Calculated properties

At the r²SCAN level, oxygen interstitial defect in amorphous In-Ga-Zn oxide of metal composition In:Ga:Zn = 1:1:2 (charge -1, with O bonded to Ga at 1.90 Å, Zn at 2.07 Å, Ga at 2.14 Å, In at 2.48 Å) (remark: a learned potential made the glass; a lower form of another sort isn't counted) shows a Bader charge of that O of -1.10 e.
According to r²SCAN, O_i in amorphous Ga2O3 (charge -1, with O bonded to Ga at 1.97 Å, Ga at 1.98 Å, Ga at 2.03 Å, Ga at 2.15 Å) (remark: a learned potential made the glass) has a Bader charge of that O of -1.35 e.
At the r²SCAN level, oxygen interstitial defect in a-Ga-Zn-O, Ga/Zn = 1/1 (charge -1, with O bonded to Ga at 1.96 Å, Zn at 1.99 Å, Zn at 2.21 Å, Zn at 2.24 Å) (remark: a learned potential made the glass) shows a Bader charge of that O of -1.09 e.
According to r²SCAN, interstitial O in a-InGaZnO4 cooled at a rate of 270 K ps⁻¹ (q = -1, d(O–Zn) = 1.90 Å, d(O–In) = 2.18, 2.32 Å) (remark: a learned potential made the glass) has a Bader charge of that O of -1.00 e.
At the r²SCAN level, oxygen interstitial defect in a-In-Zn-O, In/Zn = 1/1 (charge -1, with O bonded to Zn at 2.09 Å, Zn at 2.13 Å, Zn at 2.13 Å, In at 2.18 Å) (remark: a learned potential made the glass) shows a Bader charge of that O of -1.04 e.
According to r²SCAN, oxygen interstitial defect in amorphous In-Ga-Zn oxide of metal composition In:Ga:Zn = 10:1:1 (defect of charge -1, oxygen–indium bonds 2.23, 2.26 and 2.26 Å long) (remark: a learned potential made the glass) has a Bader charge of that O of -0.89 e.
At the r²SCAN level, O_i in amorphous In2O3 (defect of charge -1, oxygen–indium bonds 2.09, 2.10 and 2.20 Å long) (remark: a learned potential made the glass) shows a Bader charge of that O of -1.07 e.
At the r²SCAN level, oxygen interstitial defect in amorphous In-Ga-Zn oxide of metal composition In:Ga:Zn = 2:1:3 (charge -1, with O bonded to Zn at 1.89 Å, Ga at 2.22 Å, In at 2.28 Å) (remark: a learned potential made the glass) shows a Bader charge of that O of -0.94 e.
At the r²SCAN level, oxygen interstitial defect in a-In-Ga-O, In/Ga = 1/2 (q = -1, d(O–Ga) = 2.03, 2.14 Å, d(O–In) = 2.21 Å) (remark: a learned potential made the glass) shows a Bader charge of that O of -0.95 e.
According to r²SCAN, oxygen interstitial defect in amorphous In-Ga-Zn oxide of metal composition In:Ga:Zn = 1:3:6 (charge -1, with O bonded to Ga at 1.95 Å, Zn at 2.08 Å, In at 2.22 Å) (remark: a learned potential made the glass) has a Bader charge of that O of -0.97 e.
According to r²SCAN, interstitial O in amorphous In-Ga-Zn oxide (In:Ga:Zn = 3:1:1) (charge -1, with O bonded to Ga at 2.01 Å, In at 2.03 Å, In at 2.12 Å) (remark: a learned potential made the glass) has a Bader charge of that O of -1.15 e.
At the r²SCAN level, oxygen interstitial defect in amorphous In-Ga-Zn oxide of metal composition In:Ga:Zn = 3:1:2 (charge -1, with O bonded to Ga at 1.84 Å, In at 2.25 Å) (remark: a learned potential made the glass) shows a Bader charge of that O of -0.91 e.